O6PdPtTe (space group P-31c), at 300 K by DFT-r2SCAN -> phonon frequency below which 50% of the heat is carried 66 cm^-1, phonon frequency below which 90% of the heat is carried 146 cm^-1
BiTeI (space group P3m1) by DFT-r2SCAN -> powder SHG coefficient 61.6 pm/V, max. d_SHG (all polarizations parallel) 92.0 pm/V, Miller's delta 0.072 pm/V
FeCrO3 (space group R-3) by r2SCAN+U and HSE06 -> electronic part of the relative permittivity (εel) 5.79, ε0 − ε∞ 9.66, refr. index 2.41, Δn 0.056, below-bandgap Fresnel reflectance 0.170, electronic dipole polarizability 7.30 Å³ per formula unit
O4Rb4Sn (space group P-1), at 300 K by DFT-r2SCAN -> phonon frequency below which 50% of the heat is carried 29 cm^-1, phonon frequency below which 90% of the heat is carried 113 cm^-1
CsSmCdSe3 (space group Cmcm) by r2SCAN and r2SCAN+rVV10 -> highest longitudinal-optic (LO) polar mode frequency 216 cm^-1
As3Rb2 (space group Fmmm), n-type carriers by r2SCAN with spin–orbit coupling (remark: The undoped crystal's own electrons and holes change the coefficient by 10 μV/K or more up to 10¹⁸ per cm³ at 600 K and up to 10¹⁹ at 900 K, and the second set's often at heavier doping and lower temperature too. Those values, of which some even have their sign reversed, hang on the gap, and on giving electrons and holes the same relaxation time. r2SCAN usually makes a gap too narrow. HSE06 gives these bands a gap of 0.93 eV) -> Seebeck coefficient at 900 K and a carrier concentration of 1e+18 cm⁻³ 48 μV/K, Seebeck coefficient at 900 K and a carrier concentration of 1e+19 cm⁻³ -363 μV/K, Seebeck coefficient at 900 K and a carrier concentration of 1e+20 cm⁻³ -338 μV/K, Seebeck coefficient at 900 K and a carrier concentration of 1e+21 cm⁻³ -165 μV/K
CsFeF3 (space group C2/c) by r2SCAN+U -> average on-site force constant of Cs 53 N/m, average on-site force constant of Fe 170 N/m, average on-site force constant of F 75 N/m
Cu2Ga2SeTe3 (space group C2) by r2SCAN+rVV10 -> rms displacement u_rms of Cu along [100] at T = 298 K 0.124 Å, rms vibrational amplitude of Cu in the b direction at 298 K 0.124 Å, 298 K rms displacement ⟨u_c²⟩^(1/2) of copper atoms 0.126 Å, rms displacement u_rms of Ga along [100] at T = 298 K 0.104 Å, rms vibrational amplitude of Ga in the b direction at 298 K 0.107 Å, 298 K rms displacement ⟨u_c²⟩^(1/2) of gallium atoms 0.106 Å